DFT results

- Mg2Mo3O8 (magnesium molybdenum oxide) (space group P63mc), Ge substituting for O (Ge(O)) (next to 2 Mg and 2 Mo), substitution level 1/16: r2SCAN-L (remark: doubtful: the cell's symmetry or starting geometry may have kept it from a lower structure) DOS within ~0.4 eV of E_F 0.259 states/eV per atom
- SrPtAl6 intermetallic (space group P4/mmm), Ag substituting for Pt (Ag(Pt)), substitution level 1/4: DFT (r2SCAN) DOS within ~0.4 eV of E_F 0.265 states/eV per atom
- PdPt3Ge2 (palladium platinum germanide) (space group Pmc21): r2SCAN+SOC DOS within ~0.4 eV of E_F 0.202 states/eV per atom
- MnPd8 intermetallic (space group I4/mmm), neutral Mn on the Pd site (Mn(Pd)) (next to 2 Mn and 10 Pd), supercell of 27 atoms: DFT (r2SCAN) DOS within ~0.4 eV of E_F 0.874 states/eV per atom, spin polarization near E_F -2.18 %, total magnetic moment per cell 22.39 Bohr magnetons, highest spin moment of any atom 4.100 Bohr magnetons
- Y8As3PS3 (space group R-3m), neutral P on the S site (P(S)), supercell of 30 atoms: DFT (PBEsol) DOS within ~0.4 eV of E_F 0.359 states/eV per atom
- Cu2I3 (copper iodide) (space group Cc), Ag substituting for Cu (Ag(Cu)) (site 2 of 2), substitution level 1/12: r2SCAN+SOC DOS within ~0.4 eV of E_F 0.812 states/eV per atom
- La8P3NTe4 (space group R-3m): vdW-DF2 DOS within ~0.4 eV of E_F 0.449 states/eV per atom
- Hf6TiC5N2 (space group Cm), neutral Hf vacancy defect (Vac(Hf)) (site 6 of 6), supercell of 42 atoms: optB88-vdW DOS within ~0.4 eV of E_F 0.183 states/eV per atom